We ran r2SCAN, for its lowest face on rhombohedral SrCa3Ni13 [R3m] and found that its surface energy is 0.27 J/m² and its electron work function is 2.07 eV.

When orthorhombic TlNbB2O6 [Pna21] is calculated with HSE06, the theoretical lowest direct bandgap is 4.88 eV and the theoretical band gap with SOC is 4.69 eV.

We ran r2SCAN on a neutral N monovacancy (V_N) in orthorhombic LaHf2N4 [Pnma] (under nitrogen-rich conditions) and found that its E_f is -2.73 eV.

We ran r2SCAN on rhombohedral Rb5AgP2 [R-3m] and found that its shear modulus G is 7 GPa and its elastic modulus is 19 GPa.

We ran r2SCAN on monoclinic TlCo2O4 [P21/m] and found that its mass per unit volume is 7.32 g/cm³, its E_coh per atom is 4.44 eV atom⁻¹ and its D(EF) is 0.298 per eV per atom.

When monoclinic CsAlTe2 (100) [C2/c] is calculated with r2SCAN, the specific surface energy is 0.18 J/m².

We ran r2SCAN+rVV10 on Ba4O3 [R-3m] and found that its V/N is 25.8 Å³ per atom.

When monoclinic Y12O12(CN2)4TeSe [P2/m] is calculated with r2SCAN, the ΔEf is -2.62 eV atom⁻¹.

When the (112) surface of Sc4Ru2ZnGa [P4/mmm] is calculated with r2SCAN, the WF is 3.81 eV.

When cubic CdTe2 [Pa-3] is calculated with r2SCAN+rVV10, the mass per unit volume is 6.62 g/cm³, the energy relative to the most stable decomposition products is 39 meV/atom and the E_coh per atom is 2.42 eV atom⁻¹.

When monoclinic WAs2O7 [C2] is calculated with r2SCAN+U, the B0 is 23 GPa.

When K6Na3Al3H4F14 [Immm] is calculated with r2SCAN, the V/N is 13.2 Å³ per atom.

We ran r2SCAN on the (011) surface of AgFe2F7 [P-1] (remark: may be polar) and found that its specific surface energy is 0.51 J/m².

When cubic HfNi4Ga [F-43m] is calculated with r2SCAN, the shear modulus G is 72 GPa and the elastic modulus is 193 GPa.

When Ac2AgPO2 [P63/mmc] is calculated with r2SCAN, the r2SCAN high-frequency relative permittivity is 7.38.

When orthorhombic PbPtCl4 [Cmc21] is calculated with HSE06, the V/N is 30.1 Å³ per atom.

When tetragonal Ta2Os4IrGeB2 (100) [P4/mbm] is calculated with r2SCAN, the WF is 4.46 eV.

When triclinic TcTe7S4O28 [P1] is calculated with r2SCAN+rVV10, the B0 is 37 GPa.

When orthorhombic CrMnB8 [P21212] is calculated with r2SCAN, the max. atomic moment is 0.46 Bohr magnetons, the μ_0M_s is 0.00 T, the unsigned degree of spin polarisation at EF is 0.00 % and the energy by which FM order is favored over the best competing order is -5 meV per magnetic atom.

When hexagonal Co2NbAl (10-16) [P63/mmc] is calculated with r2SCAN, the specific surface energy is 2.62 J/m².

When MgO is calculated with r2SCAN, the hole self-trapping energy is 0.33 eV and the depth of the hole polaron level is 1.12 eV.

When monoclinic PbZn16Sn7O32 [C2/m] is calculated with r2SCANh, the theoretical band gap is 2.33 eV.

We ran r2SCAN+rVV10 on orthorhombic NbNiSe2 [Pmna] and found that its net spin moment is 0.00 Bohr magnetons per atom.

We ran r2SCAN+rVV10 on rhombohedral Ru4PoTe7 [R3] and found that its ΔEf is -0.36 eV atom⁻¹.